crystal & space group & system & functional & density of states within about 0.2 eV of the Fermi energy [states/eV per atom] \\
\hline
L12 Cu3Ag & Pm-3m, #221 & (001) in-plane biaxial strain of -2% & rVV10 & 0.277 \\